First-principles data

| compound | symmetry | theory | remark | highest phonon wavenumber at q = 0 (without LO–TO splitting) [cm-1] |
|---|---|---|---|---|
| trigonal Cl$_2$GeY$_2$ | #164 | rVV10 | without LO-TO splitting | 239 |
| monoclinic NiPd$_2$Te$_6$ | #12 | PBEsol | without LO-TO splitting | 244 |
| monoclinic Mo$_3$Nb$_2$ | #12 | PBEsol | without LO-TO splitting | 256 |
| MgMn2Cl6 | C2/m | rVV10 | not the ground state; without LO-TO splitting | 307 |
| tetragonal Au$_2$CaIn$_2$ | #139 | PBEsol | without LO-TO splitting | 157 |
| rhombohedral Fe$_3$Sb$_2$Ti$_2$ | #160 | PBEsol | without LO-TO splitting | 298 |
| Co2Cu5 | I4/mmm | MEAM (force field) | without LO-TO splitting | 231 |
| Ba5Se4Te | Immm | PBEsol | without LO-TO splitting | 147 |
| monoclinic Mo$_3$Si$_4$Ti$_2$ | #14 | PET-OMAD-S (machine-learned potential) | without LO-TO splitting | 462 |
| Sr2Bi3 | Immm | PBEsol | without LO-TO splitting | 127 |
| Ca2LaGa6 | P6/mmm | r2SCAN | without LO-TO splitting | 255 |
| Sr2Ga3 | Cmcm | PBEsol | without LO-TO splitting | 222 |
| tetragonal Co$_4$Ge$_6$Mn | #121 | PBEsol | without LO-TO splitting | 351 |
| trigonal MoPtS$_6$Sn | #149 | rVV10 | without LO-TO splitting | 336 |
| rhombohedral Co$_2$Fe$_5$ | #166 | EAM (force field) | without LO-TO splitting | 287 |
| Mg2Pb2Se3Te | P1 | PET-MAD-S 1.6 (machine-learned potential) | without LO-TO splitting | 243 |